When the reaction Si-CH3 + HBr → Si-Br + CH4 of one molecule with one Si-CH3 bond in organosilicate glass (SiCOH) with one methyl group to three Si (modelled as Si30C10O55H30) (at one 1.83 Å bond picked as typical, with the attacked Si bonded to 3 O and 1 C, and the leaving C to 3 H and 1 Si at angles of 110°, 110° and 112° to the bond, in the product) is calculated with r2SCAN+rVV10 (remark: the glass is a bond-switching model), the distance from the attacked Si to the molecule's Br is 2.19 Å.